First-principles data

VGaO4 (Pc) | DFT-r2SCAN | electronic permittivity by r2SCAN: 2.83
(10-17) In3Te surface (R-3m) | r²SCAN+rVV10 | surface energy: 0.49 J/m²
kyanite (Al2SiO5) | DFT-r2SCAN | shear modulus: 134 GPa | Young's modulus: 326 GPa [lab value: shear modulus 96.6 GPa (kyanite, 298 K); Al2SiO5 (sillimanite, Pnma): Young's modulus 235.9 GPa]
LiBa2ZrP3O12 (P63) | DFT-r2SCAN | net magnetic moment: 0.00 μB per atom
HfZrSe2S4 (Pm) | r²SCAN+rVV10 | net magnetic moment: 0.00 μB per atom
(110) thiospinel Rh2CoS4 surface (Fd-3m) | r²SCAN+rVV10 | surface energy: 1.41 J/m²
CrCuO4 (Cmcm) | HSE06, on the structure from r²SCAN+U, of the electrons alone, at long wavelengths | birefringence: 0.255 | refractive index: 2.090
Nb4ScC4N (I4/mmm) | DFT-PBEsol | density: 7.22 g/cm³ | energy above competing phases: 26 meV/atom | states at Fermi level: 0.32 per eV per atom